DFT results

Cd4SSe2Te (space group R3m); PET-MAD-S 1.6 (machine-learned potential); lowest Γ-point phonon frequency excluding acoustic modes (imaginary reported as negative): 41.90 cm⁻¹